Simulation summary

Formula; Symmetry; Theory; Cell parameter a [Å]; experimental value
Pd3Pb; No. 221; DFT-PBEsol; 4.037; a = 4.035 Å (L1_2)